First-principles data

We ran PBEsol on FePt3Pd3 [Cm] and found that its calculated band gap is 0.0 eV.
When NbW3S3Se5 [P3m1] (-1% isotropic strain within the (0001) plane) is calculated with HSE06+D3(BJ), the calculated band gap is 0.0 eV.
When Ti3Mo4 [I4/mmm] (at a pressure of 10 GPa) is calculated with PBEsol, the calculated band gap is 0.0 eV.
We ran HSE06 on In3GaAl2Sb5P [Cm] and found that its calculated band gap is 0.9 eV.
When Na2AgTl3S6 [C2/m] (+2.25% biaxial strain in the (001) plane) is calculated with sX-LDA, the calculated band gap is 0.7 eV.
When MgMnPt2N [P4/mmm] is calculated with LDA (remark: not the ground state), the calculated band gap is 0.0 eV.
Measurements on unstrained Y2O3 (Ia-3) find a band gap of 5.6 eV (approximate). When monoclinic yttrium oxide [C2/m] (+1.5% isotropic strain within the (010) plane) is calculated with PBEsol, the calculated band gap is 3.9 eV.
When In2Al5P3As4 [R3m] is calculated with HSE06, the calculated band gap is 1.5 eV.
Experimentally, GeSe (orthorhombic distorted rocksalt, Pnma) has a band gap of 1.1 eV. We ran HSE06 on GeSe [I4/mmm] (remark: doubtful) and found that its calculated band gap is 0.3 eV.
In the lab, unstrained Cu2HgGeS4 (high-temperature orthorhombic, Pmn21) shows a band gap of 1.6 eV. When stannite Cu2HgGeS4 (-2% isotropic strain within the (110) plane) is calculated with HISS, the calculated band gap is 1.6 eV.
We ran rev-vdW-DF2 on N3Cl [Cmc21] (at 2 GPa) and found that its calculated band gap is 1.9 eV.
When TiTaCu5Pt [Pmm2] (-3.6% biaxial strain in (001), no Poisson relaxation) is calculated with WC, the calculated band gap is 0.0 eV.